formula & case & functional & remark & result \\
\hline
isolated neutral Ru–Cs atom pair & pair potential normalized to the Coulomb repulsion of the bare nuclei, lowest electronic state obtained & scalar-relativistic r²SCAN & not checked against measurements & screening function (1.4 Å apart) 0.00186; screening function (1.5 Å apart) 0.00126; screening function (1.6 Å apart) 0.000830; screening function (1.8 Å apart) 0.000309; screening function (2 Å apart) 6.72e-05; screening function (2.2 Å apart) -2.36e-05 \\
isolated neutral O–Pb atom pair & pair potential normalized to the Coulomb repulsion of the bare nuclei, lowest electronic state obtained & scalar-relativistic r²SCAN & not checked against measurements; lacks spin-orbit coupling, which matters here & screening function (1.5 Å apart) 0.000124; screening function (1.6 Å apart) -0.000387; screening function (1.8 Å apart) -0.000911 \\
an isolated pair of neutral N and Ca atoms & lowest electronic state found, the interaction energy over the bare nuclei's repulsion & scalar-relativistic r²SCAN & not checked against measurements; the basis may hold a barely bound electron too tightly & screening function (0.5 Å apart) 0.0949 \\
an isolated pair of neutral Cr and I atoms & lowest electronic state found, the interaction energy over the bare nuclei's repulsion & scalar-relativistic r²SCAN & not checked against measurements & screening function (2.2 Å apart) -0.000253 \\
an isolated pair of neutral P and Sn atoms & lowest electronic state found, the interaction energy over the bare nuclei's repulsion & scalar-relativistic r²SCAN & not checked against measurements & screening function (0.6 Å apart) 0.0454; screening function (0.7 Å apart) 0.0323; screening function (0.8 Å apart) 0.0222; screening function (0.9 Å apart) 0.0154; screening function (1 Å apart) 0.0109; screening function (1.1 Å apart) 0.00781 \\
isolated neutral P–W atom pair & pair potential normalized to the Coulomb repulsion of the bare nuclei, lowest electronic state obtained & scalar-relativistic r²SCAN & not checked against measurements & screening function (0.6 Å apart) 0.0318; screening function (0.7 Å apart) 0.0219; screening function (0.8 Å apart) 0.0154 \\
isolated neutral Mg–As atom pair & pair potential normalized to the Coulomb repulsion of the bare nuclei, lowest electronic state obtained & scalar-relativistic r²SCAN & not checked against measurements & screening function (1.8 Å apart) 0.000838; screening function (2 Å apart) 0.000175; screening function (2.2 Å apart) -0.000142; screening function (2.4 Å apart) -0.000314 \\
isolated neutral He–Br atom pair & pair potential normalized to the Coulomb repulsion of the bare nuclei, lowest electronic state obtained & scalar-relativistic r²SCAN & not checked against measurements & screening function (0.3 Å apart) 0.177; screening function (0.35 Å apart) 0.146; screening function (0.4 Å apart) 0.123; screening function (0.45 Å apart) 0.104; screening function (0.5 Å apart) 0.0881; screening function (0.6 Å apart) 0.0619 \\